Ga2PAs (P-4m2, #115), biaxially strained by +0.5% in the (100) plane by GFN1-xTB (tight binding) -> volume 23.4 Å3/atom
YScAl2O6 (P21/c) by DFT (PBEsol) -> volume 11.3 Å3/atom